[DFT-HSE06] diamond cubic silicon, substitutional technetium (Tc_{Si}), charge 0, spin 1/2, about D2d symmetry, nucleus: Si with 4 Si at 2.35 to 2.36 Å, 3.86 Å from the atom with the most spin, mean of 4 alike (remark: the isotropic part lacks core polarization): ²⁹Si A-tensor principal component of least magnitude = -22.2 MHz, ²⁹Si A-tensor principal component of second-largest magnitude = -22.3 MHz, largest-magnitude principal value of the ²⁹Si hyperfine tensor = -30.3 MHz
[DFT-HSE06] 4H-silicon carbide [P63mc, #186], substitutional aluminum impurity at the silicon site (Al_{Si}), 4H polytype, charge 0, spin 1/2, on the hexagonal site of Si, about C1 symmetry, nucleus: Si with 4 C at 1.86 to 1.90 Å, 4.83 Å from the atom with the most spin (remark: the cell is far too small for this state; sensitive to the k-mesh; the isotropic part lacks core polarization): ²⁹Si A-tensor principal component of least magnitude = 8.74 MHz, ²⁹Si A-tensor principal component of second-largest magnitude = 14.0 MHz, largest-magnitude principal value of the ²⁹Si hyperfine tensor = 14.5 MHz
[DFT-HSE06] quartz (silicon dioxide) [P3221, #154], nitrogen-tin pair (N_{O}–Sn_{Si}), charge 0, spin 1/2, about C1 symmetry, nucleus: Si with 3 O at 1.60 to 1.62 Å and 1 N at 1.71 Å, 1.71 Å from the atom with the most spin (remark: the isotropic part lacks core polarization): ²⁹Si A-tensor principal component of least magnitude = 36.9 MHz, ²⁹Si A-tensor principal component of second-largest magnitude = 37.3 MHz, largest-magnitude principal value of the ²⁹Si hyperfine tensor = 39.3 MHz
[DFT-HSE06] β-silicon nitride, carbon-germanium pair (C_{N}–Ge_{Si}), charge 0, spin 1/2, on the N site with 3 Si at a mean 1.73 Å, about Cs symmetry, nucleus: Si with 4 N at 1.72 to 1.75 Å, 3.45 Å from the atom with the most spin, mean of 2 alike (remark: the isotropic part lacks core polarization): ²⁹Si A-tensor principal component of least magnitude = 1.53 MHz, ²⁹Si A-tensor principal component of second-largest magnitude = 2.92 MHz, largest-magnitude principal value of the ²⁹Si hyperfine tensor = 2.97 MHz